DFT results

| compound | space group | functional | CBM effective mass [mₑ] |
|---|---|---|---|
| Hg(BF<sub>4</sub>)Cl | C2/m, monoclinic | r2SCAN+rVV10 | 0.81 |
| hexagonal antiperovskite Ba3SbN | P63/mmc | r2SCAN+rVV10 | 0.41 |
| Sr<sub>3</sub>CuNb<sub>2</sub>O<sub>9</sub> | C2/m, monoclinic | r2SCAN | 3.00 |
| CuSnAsSe<sub>3</sub> | P2<sub>1</sub>/m, monoclinic | r2SCAN | 0.30 |